Computed values

At the r²SCAN+rVV10 level, the reaction S-S + H2O → S-OH + H-S of one molecule with one S-S bond in amorphous GeS2 (at one 2.06 Å bond picked for a low transition state, with the attacked S bonded to 1 S and 1 Ge, and the leaving S to 1 S and 1 Ge at an angle of 100° to the bond) (remark: not checked against measurements; a learned potential made the glass) shows an energy of the unreacted molecule adjacent to the bond vs. the isolated molecule and guest-free glass of -0.47 eV.